Fe₆In₅Pb [Immm, orthorhombic] by GGA-PBEsol -> K0 114 GPa
Ti₃MoN₂ [Imma, orthorhombic] by MACE-MPA-0 (machine-learned potential) -> K0 232 GPa
Ta3AgAu2 [C2/m] by r²SCAN -> K0 199 GPa
NaAlSn2O6 [R3] by GGA-PBEsol -> K0 153 GPa
FeAg2Cu [P4/mmm] by GGA-PBEsol -> K0 141 GPa
Lu2MoO6 [I-42m] by PET-OMat-S (machine-learned potential) -> K0 133 GPa
LuIn₂Al [P4/mmm, tetragonal] by HSE -> K0 64 GPa
ScAsS4 [P-1] by rVV10 -> K0 25 GPa
CaYAgS₃ [C2/m, monoclinic] by GGA-PBEsol -> K0 68 GPa
Y₆ZnGeN₈ [P4̄2m, tetragonal] by GGA-PBEsol -> K0 120 GPa
Na₂AgI₃ [Immm, orthorhombic] by GGA-PBEsol -> K0 23 GPa
SrAgZnGa [R3m] by HSE -> K0 42 GPa
BaCaMg2 [P4/mmm] by MACE-MPA-0 (machine-learned potential) -> K0 20 GPa
TiMo₂ [Cmmm, orthorhombic] by GGA-PBEsol -> K0 214 GPa
Ti₃Ru₂Ir [P4/mmm, tetragonal] by PET-OMAD-S (machine-learned potential) -> K0 212 GPa
ZnLaYAl [F4̄3m, cubic] by MACE-MPA-0 (machine-learned potential) -> K0 53 GPa
TaPtGa [F-43m] by GGA-PBEsol -> K0 195 GPa
TiSi₃O₈ [C2/m, monoclinic] by PET-OMAD-S (machine-learned potential) -> K0 267 GPa
Cd2ZnHgTe4 [Pm] by PET-OMat-S (machine-learned potential) -> K0 36 GPa
Y₂NiCuC [P4/mmm, tetragonal] by HSE -> K0 106 GPa
Y₂Cu₃Ga [Cm, monoclinic] by MACE-MPA-0 (machine-learned potential) -> K0 74 GPa
Al2ScGaN4 [R3m] by PET-OMAD-S+D3(BJ) (machine-learned potential) -> K0 236 GPa
Ti₃HfIn₂ [P4/mmm, tetragonal] by PET-MAD-S 1.6 (machine-learned potential) -> K0 94 GPa
Pb2TiNbO6 [P4/mmm] by GGA-PBEsol -> K0 191 GPa